Calculated properties

Compound, Case, Functional, Remark, "Segregation energy for the energetically preferred site, interstitial solute in bulk RuAl as reference (negative = stable segregation) [eV]"
Σ5 (310)[001] symmetric tilt grain boundary in CsCl-type RuAl containing interstitial F, one solute atom per 0.84 nm², DFT (r2SCAN), not checked against measurements, -2.64
interstitial C at the coincidence interface of RuAl(110) with N-terminated TiN(111), "one solute atom per 1.64 nm², matched at 13:21 surface cells, rotated by 11.3°, TiN strained by 1.7% and -1.2%", RPBE, "not checked against measurements; an idealized interface, with no sites tried inside the TiN", -0.28